{"compound": "gas-phase dissociative ionization e⁻ + La(OMe) → La⁺ + OCH3 + 2 e⁻", "method": "B2GP-PLYP-D3(BJ)//ωB97X-D3(BJ)", "remark": "not checked against measurements; an atom's spin-orbit lowering may be too small", "thermochemical threshold energy at 0 K [eV]": 10.62}
{"compound": "polar orthorhombic HfO2", "space_group": "Pca21", "system": "Al at an interstitial site, with the pure elements as reservoirs", "method": "rev-vdW-DF2 with HSE06 band edges", "remark": "a lower state may be missing; not checked against measurements", "formation energy with Fermi level in mid gap [eV]": 1.25, "most stable charge with Fermi level in mid gap [e]": 3}
{"compound": "clean NiSi(010) (Pnma setting, b the shortest axis)", "system": "C atom (bonded to O and W, and to Ni of the surface; one of 2 alike) of intact adsorbed W(CO)6, coverage 0.89 per nm²", "method": "r²SCAN ΔSCF on r²SCAN+rVV10 geometries", "remark": "its lab check passed, but had no case like this; the thin slab distorts; the surface is metastable, as it has a lower form; a bond of the surface opens", "core-level C 1s binding energy (from the Fermi level, calibrated to one measured line) [eV]": 285.77}
{"compound": "OH-terminated α-quartz SiO2(0001) with 9.7 OH nm⁻² as geminal silanols", "system": "Cl atom (bonded to B; one of 3 alike) of intact adsorbed BCl3, coverage 0.70 per nm²", "method": "r²SCAN+rVV10", "bond length Cl-B [Å]": 1.84, "height above the adsorbate-free surface's top heavy atom [Å]": 1.8}